First-principles data

Crystal & Space group & Method & Polycrystalline longitudinal sound velocity [km/s] & Transverse elastic wave velocity in the polycrystal [km/s] & Debye temperature derived from elastic moduli [K] \\
\hline
Cu₃Ru & Cmmm & DFT-PBEsol & 5.568 & 2.824 & 411.5 \\
Ca₂Ge₂TeSe₃ & Pm & DFT-PBEsol & 4.463 & 2.605 & 294.2 \\
InZnZrHf & I4/mmm & hybrid DFT (HSE06) & 3.927 & 1.813 & 224.1 \\
In₄AsP₃ & Cm & GFN1-xTB (tight binding) & 4.409 & 2.172 & 242.1 \\